Calculated properties

- a-InGaZnO4 cooled at a rate of 3 × 10¹² K/s, In atom (bonded to 6 O; 2.50 Å from the defect) at interstitial H (charge -1; as H on metal; nearest metals Zn at 1.6 Å, Zn at 1.9 Å, In at 2.5 Å, Zn at 2.7 Å and In at 2.8 Å): HSE06 on r²SCAN geometries (remark: such values missed their lab check, which had only other elements; a learned potential made the glass; usually not the lowest form at this charge; includes a lasting rearrangement of the glass) ¹¹⁵In quadrupole coupling C_Q (eQV_zz/h) 228 MHz
- methylated amorphous SiO2 (a model of SiOCH), with 2.8 Si-CH3 and 1.4 OH per nm², carrying the product of O-H* + Ru(dmbd)(CO)3 → O-Ru(CO)3(dmbd·H)*, reaction Ru(CO)3(dmbd·H)* + H2 → RuH(CO)3* + dmbd·H2, 1.45 nm² cell: rev-vdW-DF2//r²SCAN+rVV10 (remark: not checked against measurements; a higher saddle may lie on the way; one patch of a glass that a learned potential made; the slab may have a lower form) ETS − EIS, with the adsorbed state as initial state (IS) 1.06 eV, apparent activation energy relative to the separated reactants 0.98 eV